{"formula": "SmPaN₂ (samarium protactinium nitride)", "sg": "R3̄m, no. 166", "xc": "r2SCAN", "ρ [g/cm³]": 10.89, "decomposition energy (negative if stable) [meV per atom]": 4, "DOS at the Fermi level [per eV per atom]": 0.49}
{"formula": "Lu₄ReTe₂ (lutetium rhenium telluride)", "sg": "I4/mcm, no. 140", "xc": "PBEsol", "ρ [g/cm³]": 10.29, "DOS at the Fermi level [per eV per atom]": 0.42}
{"formula": "vacancy-ordered double perovskite cesium tellurium bromide", "sg": "Fm3̄m, no. 225", "xc": "r2SCAN+rVV10", "ρ [g/cm³]": 4.52, "decomposition energy (negative if stable) [meV per atom]": -115, "energy of cohesion [eV per atom]": 2.69}
{"formula": "K2CoTlH6", "sg": "Fm-3m", "xc": "PBE", "ρ [g/cm³]": 4.26, "decomposition energy (negative if stable) [meV per atom]": -27, "energy of cohesion [eV per atom]": 2.35}
{"formula": "cesium hexafluoroplatinate(IV)", "sg": "P3̄m1, no. 164", "xc": "r2SCAN+rVV10", "ρ [g/cm³]": 5.92, "energy of cohesion [eV per atom]": 3.89}
{"formula": "Re₃Ti₃Si₂P", "sg": "P6̄2m, no. 189", "xc": "PBE", "ρ [g/cm³]": 10.20, "decomposition energy (negative if stable) [meV per atom]": -18, "energy of cohesion [eV per atom]": 6.55, "DOS at the Fermi level [per eV per atom]": 0.27}
{"formula": "Li₁₅Mg₆Cu₁₅Sb₄ (lithium magnesium copper antimonide)", "sg": "P3̄m1, no. 164", "xc": "PBEsol", "ρ [g/cm³]": 4.49, "DOS at the Fermi level [per eV per atom]": 0.24}
{"formula": "NbO2", "sg": "P21/c", "xc": "r2SCAN+rVV10", "ρ [g/cm³]": 5.94, "decomposition energy (negative if stable) [meV per atom]": -44, "energy of cohesion [eV per atom]": 7.00, "measured": "NbO2 (I41/a): density = 5.9 g/cm³ (X-ray); NbO2 (tetragonal, I41/a): cohesive energy = 6.9272 eV per atom (0 K)"}
{"formula": "OsSi₄P₄", "sg": "P1, no. 1", "xc": "r2SCAN", "ρ [g/cm³]": 4.66, "decomposition energy (negative if stable) [meV per atom]": -75, "energy of cohesion [eV per atom]": 4.86}
{"formula": "LuSiI", "sg": "P3̄m1, no. 164", "xc": "r2SCAN+rVV10", "ρ [g/cm³]": 6.99, "decomposition energy (negative if stable) [meV per atom]": 41, "energy of cohesion [eV per atom]": 4.66, "DOS at the Fermi level [per eV per atom]": 0.25}
{"formula": "HfGeTe2Se", "sg": "C2/m", "xc": "r2SCAN+rVV10", "ρ [g/cm³]": 6.72, "decomposition energy (negative if stable) [meV per atom]": 22, "energy of cohesion [eV per atom]": 4.45}
{"formula": "Ba₂PtAuSb₂ (barium platinum gold antimonide)", "sg": "P6̄m2, no. 187", "xc": "r2SCAN+rVV10", "ρ [g/cm³]": 8.38, "decomposition energy (negative if stable) [meV per atom]": 0, "energy of cohesion [eV per atom]": 4.40, "DOS at the Fermi level [per eV per atom]": 0.30}